TaNbSe2S2I4, nanosheet, in-plane uniaxial ε = +3%, ⊥ shortest lattice translation by DFT-PBEsol => electron affinity χ 3.75 eV
BiSbTe3, nanosheet by DFT-PBE => electron affinity χ 4.43 eV
TiS2, sheet by rSCAN => electron affinity χ 5.83 eV
Sb2SeTe2, nanosheet, uniaxial Δa/a0 = +2%, with a the shortest lattice vector by DFT-PBE => electron affinity χ 4.54 eV
HfSnS4, nanosheet by DFT (r2SCAN) => electron affinity χ 6.15 eV
ordered CdS0.5Se0.5, nanosheet by optB88-vdW (remark: doubtful) => electron affinity χ 4.92 eV
ordered In0.5Ga0.5Se, nanosheet by r2SCAN+D4 (remark: doubtful) => electron affinity χ 4.30 eV
GeMoTe3, nanosheet by DFT-PBEsol => electron affinity χ 4.60 eV
H2FeO2, nanosheet by r2SCAN+rVV10 => electron affinity χ 1.13 eV
MgSn2O3, nanosheet, uniaxial Δa/a0 = +2%, with a the shortest lattice vector by DFT-PBE => electron affinity χ 2.48 eV
Bi2Te2Se, sheet, +2.4% biaxial strain in its plane by PBE+D3 => electron affinity χ 4.94 eV
MoWS4, sheet by DFT (LDA) => electron affinity χ 4.24 eV